Simulation summary

With r2SCAN+rVV10, we obtain for TlAgTcCl$_{6}$ (P$\bar{3}$1c) a modulus of the technetium nuclear quadrupole coupling e²Qq/h of 0.462 MHz, a highest zero-field quadrupole resonance frequency of the Tc nuclei of 0.071 MHz, an EFG tensor eigenvalue V$_{zz}$ for Cl of 14.3 ×10²¹ V/m², an EFG asymmetry parameter η at the Cl site of 0.38, a modulus of the chlorine nuclear quadrupole coupling e²Qq/h of 28.2 MHz and a highest zero-field quadrupole resonance frequency of the Cl nuclei of 14.4 MHz.